Computed values

diamond (C), under biaxial strain of -1.2% in the (110) plane by PET-OMAD-S (machine-learned potential) → strain-induced change in total energy 6.012 meV atom⁻¹, half-trace of the in-plane stress tensor (compression negative) -14.68 GPa
HfZrPtSe₆ (P3m1), strained +1.12% in shear between [112̄0] and [11̄00] by HSEsol → calculated smallest direct gap 1.337 eV
Ba2PtAu (Amm2), at 6 GPa by optB88-vdW → V/N 28.3 Å3/atom
ZrRu₂Si₂ (I4/mmm) by r2SCAN meta-GGA → phonon-limited basal-plane resistivity at room temperature 26.95 μΩ cm, phonon contribution to the c-axis resistivity at room temperature 13.86 μΩ cm, e-ph coupling constant 0.424, 300 K electron mean free path 6.556 nm
NbW (Cmmm) by WC → density of electronic states g(E) within roughly 0.2 eV on either side of the Fermi level 0.643 states/eV per atom, avg. Fermi velocity vF 7.341 10⁵ m/s
Ti₃Zn₂Ga (P4/mmm), under biaxial strain of -1.5% in the (001) plane by GGA-PBEsol → V/N 14.7 Å3/atom
Li₂ZnSiS₄ (I4̄2m) by r2SCAN+SOC → V/N 19.1 Å3/atom
MoPd₂Ir (Cmcm) by SOGGA11 → density of electronic states g(E) within roughly 0.4 eV on either side of the Fermi level 0.857 states/eV per atom, GH 80.68 GPa, Young's modulus E in the Hill approximation 217.0 GPa, highest zone-center phonon frequency of the computed cell 216.5 cm⁻¹, mixing enthalpy with respect to P63/mmc MoIr₃ and P63/mmc MoPd₃ 45.89 meV atom⁻¹, polycrystalline Poisson's ratio ν (Hill average) 0.345